compound, case, theory, remark, quadrupole coupling C_Q of ¹⁷O [MHz]
amorphous InGaZnO4 of low density (4.75 g/cm³), "O atom (bonded to 2 In and 1 Zn at 1.91 to 2.10 Å), defect-free, quenched sample 7", HSE06 on r2SCAN geometries, such values missed their lab check; a learned potential made the glass, 4.90